First-principles data

tetragonal Pd4 Zn5 Zr1 (P4/mmm), neutral vacancy on the palladium sublattice (V<sub>Pd</sub>) (next to 5 Pd, 8 Zn and 1 Zr), 40 atoms/cell | TM | density of states within about 0.4 eV of the Fermi energy 0.454 states/eV per atom
L12 AuCu3 (Pm-3m), Zr substituting for Au, 1 in 8 | r²SCAN | density of states within about 0.4 eV of the Fermi energy 0.335 states/eV per atom
trigonal titanium disilicide (P3<sub>2</sub>12), bismuth atom occupying a titanium lattice site (Bi<sub>Ti</sub>), sublattice concentration 1/9 | GGA-PBEsol | density of states within about 0.4 eV of the Fermi energy 0.416 states/eV per atom
orthorhombic Sb3 Sn1 (Pmm2), neutral hydrogen at an interstitial site (H<sub>i</sub>), 32 atoms/cell | r²SCAN | density of states within about 0.4 eV of the Fermi energy 0.373 states/eV per atom
tetragonal B2 Fe1 Ir5 Sc2 (P4/mbm), carbon atom occupying a boron lattice site (C<sub>B</sub>), sublattice concentration 1/8 | GGA-PBEsol | density of states within about 0.4 eV of the Fermi energy 0.437 states/eV per atom | spin polarisation in the vicinity of the Fermi level -14.97 % | total spin moment per cell 16.96 Bohr magnetons | largest on-site spin moment 3.103 Bohr magnetons
hexagonal B1 Ca1 Cu1 Ni3 (P6/mmm), zinc atom occupying a copper lattice site (Zn<sub>Cu</sub>), sublattice concentration 1/6 | HSE | density of states within about 0.4 eV of the Fermi energy 0.256 states/eV per atom
tetragonal As2 Cr2 Sr1 (I4/mmm), neutral vacancy on the arsenic sublattice (V<sub>As</sub>), 25 atoms/cell | GGA-PBEsol (remark: not the ground state; doubtful) | density of states within about 0.4 eV of the Fermi energy 0.814 states/eV per atom | spin polarisation in the vicinity of the Fermi level 6.93 % | total spin moment per cell 12.86 Bohr magnetons | largest on-site spin moment 2.653 Bohr magnetons
orthorhombic Ga2 O2 Sc5 Y1 (Amm2) | GGA-PBEsol | density of states within about 0.4 eV of the Fermi energy 0.722 states/eV per atom | Hill shear modulus 67.83 GPa | Young's modulus E in the Hill approximation 166.2 GPa | maximum phonon frequency at Γ (simulation cell) 403.9 cm-1 | mixing enthalpy with respect to Cmcm Y<sub>3</sub>GaO and Cmcm Sc<sub>3</sub>GaO 20.66 meV per atom | polycrystalline Poisson's ratio ν (Hill average) 0.225
Y3ScIr4 (P4/mmm) | HSE | density of states within about 0.4 eV of the Fermi energy 0.263 states/eV per atom
orthorhombic Co1 Ni1 (Pmmn) | GGA-PBEsol | density of states within about 0.4 eV of the Fermi energy 1.056 states/eV per atom | spin polarisation in the vicinity of the Fermi level -68.60 % | largest on-site spin moment 1.719 Bohr magnetons; vs measured: Co1 Ni1 (Fm-3m): ordered moment 1.8 μB (for Co, neutron diffraction)
tetragonal H4 Hf1 V2 (I4<sub>1</sub>/a), nickel atom occupying a vanadium lattice site (Ni<sub>V</sub>), 12.5% Ni doping | HSE | density of states within about 0.4 eV of the Fermi energy 0.246 states/eV per atom
BaCaBi (P4/nmm) | vdW-DF2 | density of states within about 0.4 eV of the Fermi energy 1.186 states/eV per atom
rhombohedral Mg1 S2 Sc1 (R-3m), neutral sulfur interstitial (S<sub>i</sub>), 28 atoms/cell | DFT-LDA | density of states within about 0.4 eV of the Fermi energy 0.369 states/eV per atom
tetragonal Co1 Fe7 (P4/mmm), aluminum atom occupying an iron lattice site (Al<sub>Fe</sub>) (site 1 of 4), sublattice concentration 1/28 | GGA-PBEsol | density of states within about 0.4 eV of the Fermi energy 0.831 states/eV per atom | spin polarisation in the vicinity of the Fermi level 19.33 % | total spin moment per cell 68.15 Bohr magnetons | largest on-site spin moment 2.449 Bohr magnetons
LaPt5Sb (P-1), neutral Pt vacancy (11-fold site), 42-atom cell | optPBE-vdW | density of states within about 0.4 eV of the Fermi energy 0.541 states/eV per atom
hexagonal As3 Mg1 Rh6 Si1 (P-6m2) | r2SCAN+SOC | density of states within about 0.4 eV of the Fermi energy 0.432 states/eV per atom
cubic Sn1 Ti3 (Pm-3m), aluminum atom occupying a tin lattice site (Al<sub>Sn</sub>), sublattice concentration 1/8 | GGA-PBEsol | density of states within about 0.4 eV of the Fermi energy 1.426 states/eV per atom
TiAl3-type VPd<sub>3</sub> | LDA+SOC | density of states within about 0.4 eV of the Fermi energy 0.989 states/eV per atom | largest on-site spin moment 0.035 Bohr magnetons
orthorhombic Ge1 Hf5 Sn2 Ti1 (Amm2) | DFT-LDA | density of states within about 0.4 eV of the Fermi energy 0.552 states/eV per atom
Sc3SnCN (P-3m1), neutral Sc vacancy (next to 6 N), 36-atom cell | GGA-PBEsol (remark: doubtful) | density of states within about 0.4 eV of the Fermi energy 0.340 states/eV per atom
trigonal Re8 Sc3 U1 (P3m1), neutral vacancy on the rhenium sublattice (V<sub>Re</sub>) (site 3 of 4), 36 atoms/cell | GGA-PBEsol | density of states within about 0.4 eV of the Fermi energy 1.150 states/eV per atom | spin polarisation in the vicinity of the Fermi level 12.35 % | total spin moment per cell 3.591 Bohr magnetons | largest on-site spin moment 0.941 Bohr magnetons
rhombohedral Co1 La2 Ru3 (R-3m), neutral ruthenium on the lanthanum site (Ru<sub>La</sub>), 24 atoms/cell | r²SCAN | density of states within about 0.4 eV of the Fermi energy 1.054 states/eV per atom | spin polarisation in the vicinity of the Fermi level -23.20 % | total spin moment per cell 9.374 Bohr magnetons | largest on-site spin moment 1.644 Bohr magnetons
monoclinic In1 La3 O3 (C2/m), neutral carbon at an interstitial site (C<sub>i</sub>), 28 atoms/cell | GGA-PBEsol (remark: doubtful: it relaxed to a cell whose proportions differ from the given one's by over 8%) | density of states within about 0.4 eV of the Fermi energy 0.301 states/eV per atom
Mg3Sc4Hf (P4/mmm), neutral Sc vacancy (next to 4 Hf, 4 Mg and 4 Sc), 32-atom cell | GGA-PBEsol | density of states within about 0.4 eV of the Fermi energy 1.156 states/eV per atom